In6CoLa [P4/mmm] | HSE06 hybrid DFT | calculated band gap: 0.0 eV
perovskite-type Mn4C | PBEsol+DMFT | largest lasting moment of a d shell in the paramagnet: 2.569 μB | largest instantaneous moment of a d shell: 3.142 μB
Ni9Nb4Ti2 [P-1] | MACE-MPA-0 (machine-learned potential) | bulk modulus: 169 GPa
NbO2 [I4_1/amd], ε_biax = -3% in the (001) plane | DFT (PBEsol) | density of states within about 0.2 eV of the Fermi level: 0.202 states/eV per atom | energy relative to the unstrained cell: 54.43 meV/atom | mean in-plane stress, positive in tension: -26.87 GPa